RPBE on r2SCAN+rVV10 geometries predicts that a shorted metal-ferroelectric-metal structure of Pca2_1 HfO2(111) with Ru(0001) as top and bottom electrodes (6 cation planes thick, hcp Ru strained to fit the film, abrupt single-domain model, polarization counted from cubic fluorite, with 1/2 H added for each outermost cation at its top interface, polarized toward the top interface) (remark: the same calculation in HSE06 missed its lab check) has a φ_Bn at the interface where P points from the electrode into the film of 1.95 eV, an n-type Schottky barrier with polarisation pointing towards the interface of 2.07 eV, a hole barrier Φ_h at the interface with negative bound polarization charge of 2.61 eV and a Φ_p (P pointing toward the interface) of 2.50 eV.

self-consistent HSE06 on r2SCAN+rVV10 geometries predicts that a shorted capacitor of tetragonal (P4mm) BaTiO3 (001) between Rh(001) electrodes (17 cation planes thick, ending in BaO, fcc Rh strained to fit the film, abrupt single-domain model) (remark: the same calculation in HSE06 missed its lab check; a hybrid is unreliable in the metal) has a φ_Bn at the interface where P points from the electrode into the film of 0.91 eV, an n-type Schottky barrier with polarisation pointing towards the interface of 1.30 eV, a hole barrier Φ_h at the interface with negative bound polarization charge of 2.43 eV and a Φ_p (P pointing toward the interface) of 2.04 eV.

RPBE on r2SCAN+rVV10 geometries gives a shorted capacitor of polar (Pca21) HfO2 (001) between W(110) electrodes (8 cation planes thick, bcc W strained to fit the film, abrupt single-domain model, polarization counted from cubic fluorite, with 1 O added for each outermost cation at its top interface, polarized away from the top interface) (remark: the same calculation in HSE06 missed its lab check) a φ_Bn at the interface where P points from the electrode into the film of 1.94 eV, an n-type Schottky barrier with polarisation pointing towards the interface of 2.15 eV, a hole barrier Φ_h at the interface with negative bound polarization charge of 2.63 eV and a Φ_p (P pointing toward the interface) of 2.41 eV.

TASK on r2SCAN+rVV10 geometries predicts that t-KNbO3(001) (space group P4mm) between TiN(001) electrodes in short circuit (16 cation planes thick, ending in NbO2 below and KO above, rock-salt TiN strained to fit the film, started as one domain, polarized toward the top interface, polarity named as it started) (remark: the same calculation in HSE06 missed its lab check; the electrode is strained by up to 6.0%; the film split into two opposed domains, so its polarization and field are only means; carriers spilled into the film in r2SCAN+rVV10, so barriers and fields reflect a pinned band edge, not the interface; rough, as the potential in the film isn't linear) has a φ_Bn at the interface where P points from the electrode into the film of -0.29 eV, an n-type Schottky barrier with polarisation pointing towards the interface of -0.59 eV, a hole barrier Φ_h at the interface with negative bound polarization charge of 2.67 eV and a Φ_p (P pointing toward the interface) of 2.98 eV.

TASK on r2SCAN+rVV10 geometries predicts that a shorted metal-ferroelectric-metal structure of Pca2_1 HfO2(001) with Mo(110) as top and bottom electrodes (8 cation planes thick, bcc Mo strained to fit the film, abrupt single-domain model, polarization counted from cubic fluorite, with 1/2 O removed and 1/2 N added for each outermost cation at its top interface, polarized away from the top interface) (remark: the same calculation in HSE06 missed its lab check) has a φ_Bn at the interface where P points from the electrode into the film of 2.57 eV, an n-type Schottky barrier with polarisation pointing towards the interface of 2.86 eV, a hole barrier Φ_h at the interface with negative bound polarization charge of 3.28 eV and a Φ_p (P pointing toward the interface) of 2.99 eV.

TASK on r2SCAN+rVV10 geometries predicts that a short-circuited Rh(111)/Hf0.5Zr0.5O2(111)/Rh(111) capacitor with the film in the ferroelectric Pca2_1 phase (6 cation planes thick, ordered alloy, fcc Rh strained to fit the film, abrupt single-domain model, polarization counted from cubic fluorite, with 1/2 O added and 1/2 H added for each outermost cation at its top interface, polarized toward the top interface) (remark: the same calculation in HSE06 missed its lab check) has a φ_Bn at the interface where P points from the electrode into the film of 2.55 eV, an n-type Schottky barrier with polarisation pointing towards the interface of 2.99 eV, a hole barrier Φ_h at the interface with negative bound polarization charge of 2.77 eV and a Φ_p (P pointing toward the interface) of 2.33 eV.

HSE06 band edges on the r2SCAN+rVV10 line-up gives (001)-oriented polar orthorhombic ZrO2 (space group Pca2_1) between short-circuited titanium-terminated TiN(111) electrodes (8 cation planes thick, rock-salt TiN strained to fit the film, abrupt single-domain model, polarization counted from cubic fluorite, with 1 O removed for each outermost cation at its top interface, polarized away from the top interface) (remark: this method missed its lab check; a band edge is near the Fermi level in r2SCAN+rVV10, so carriers may spill into the film; electrons in the film probably pin an interface's barrier) a φ_Bn at the interface where P points from the electrode into the film of 1.54 eV, an n-type Schottky barrier with polarisation pointing towards the interface of 0.69 eV, a hole barrier Φ_h at the interface with negative bound polarization charge of 4.03 eV and a Φ_p (P pointing toward the interface) of 4.89 eV.

r2SCAN+rVV10 gives (001)-oriented polar orthorhombic Hf0.5Zr0.5O2 (space group Pca2_1) between short-circuited titanium-terminated TiN(111) electrodes (ordered-alloy film 8 cation planes thick, rock-salt TiN strained to match it, abrupt single-domain model, polarization from the cubic fluorite reference, 1/2 fewer O per outermost cation at the top interface, P pointing away from the top interface) (remark: the same calculation in HSE06 missed its lab check; the film became distorted at an interface) an n-type Schottky barrier with polarisation pointing towards the interface of 0.42 eV.

LDA on r2SCAN+rVV10 geometries gives a polar tetragonal (P4mm) PbTiO3(001) slab between the (001) faces of two short-circuited aluminum electrodes (16 cation-plane slab terminated by TiO2 at the bottom and PbO at the top, Al electrodes (fcc) strained in-plane to the film, abrupt interfaces, single domain, P up (away from the bottom interface)) (remark: the same calculation in HSE06 missed its lab check; carriers spilled into the film in r2SCAN+rVV10, so barriers and fields reflect a pinned band edge, not the interface) a φ_Bn at the interface where P points from the electrode into the film of -0.17 eV, an n-type Schottky barrier with polarisation pointing towards the interface of 0.20 eV, a hole barrier Φ_h at the interface with negative bound polarization charge of 1.83 eV and a Φ_p (P pointing toward the interface) of 1.46 eV.

LDA on r2SCAN+rVV10 geometries gives a shorted metal-ferroelectric-metal structure of Pca2_1 Hf0.5Zr0.5O2(001) with W(110) as top and bottom electrodes (8 cation planes, ordered cation sublattice, film's in-plane lattice imposed on bcc W, abrupt monodomain model, top interface with Sc on all outermost cation sites and a deficit of 1/2 O per such site, P (from cubic fluorite) pointing toward the bottom interface) (remark: the same calculation in HSE06 missed its lab check) a φ_Bn at the interface where P points from the electrode into the film of 2.02 eV, an n-type Schottky barrier with polarisation pointing towards the interface of 1.69 eV, a hole barrier Φ_h at the interface with negative bound polarization charge of 1.98 eV and a Φ_p (P pointing toward the interface) of 2.31 eV.

r2SCAN+rVV10 predicts that a short-circuited TiN(111)/Al0.67Sc0.33N(0001)/TiN(111) capacitor with a wurtzite film and Ti-terminated electrodes (8 cation planes thick, ordered alloy with zigzag chains of the rarer cation, rock-salt TiN strained to fit the film, single domain, with Y in place of all the outermost cations at its top interface, polarized away from the top interface) (remark: the same calculation in HSE06 missed its lab check; the electrode is strained by up to 5.6%; carriers spilled into the film in r2SCAN+rVV10, so barriers and fields reflect a pinned band edge, not the interface) has a φ_Bn at the interface where P points from the electrode into the film of -0.75 eV, an n-type Schottky barrier with polarisation pointing towards the interface of 1.91 eV, a hole barrier Φ_h at the interface with negative bound polarization charge of 4.27 eV and a Φ_p (P pointing toward the interface) of 1.62 eV.

r2SCAN+rVV10 predicts that (0001)-oriented wurtzite Al0.67Sc0.33N between shorted (110)-oriented molybdenum electrodes (8 cation planes thick, ordered alloy with zigzag chains of the rarer cation, bcc Mo strained to fit the film, abrupt single-domain model, with Ru in place of the metal of the electrode's first plane at its top interface, polarized away from the top interface) (remark: the same calculation in HSE06 missed its lab check; an electrode reconstructed) has a φ_Bn at the interface where P points from the electrode into the film of 1.59 eV, an n-type Schottky barrier with polarisation pointing towards the interface of 1.36 eV, a hole barrier Φ_h at the interface with negative bound polarization charge of 1.66 eV and a Φ_p (P pointing toward the interface) of 1.89 eV.